First-principles data

formula	space group	case	method	remark	result
NaGeSbTe3	P3m1	-	r2SCAN+rVV10	-	shear modulus 23 GPa; Young's modulus 58 GPa
V2GaN	P63/mmc	(10-10) surface	r²SCAN	on (10−10), next to Ga and V	energy of H2's fragments side by side in r2SCAN -0.50 eV
Ba2ZnWO6	Fm-3m	-	HSE06	-	calculated band gap 4.51 eV
Sc15MgC8	P3m1	-	r²SCAN	-	largest atomic moment 0.11 μB; magnetisation 0.03 T; size of the spin polarisation at Fermi level 33 %
Ta4NbRe3	Pmmm	-	r²SCAN	-	bulk modulus 268 GPa
double perovskite LiLa2IrO6	-	-	r²SCAN	-	density 7.73 g/cm³; energy above competing phases -37 meV/atom; cohesive energy 5.93 eV/atom
Dy2RuSi2	C2/m	-	r²SCAN	-	energy of the cheapest swap of two unlike atoms 2.34 eV
Dy2PtSi3	Fmmm	-	r²SCAN	-	density 8.65 g/cm³; energy above competing phases -94 meV/atom; states at Fermi level 0.42 per eV per atom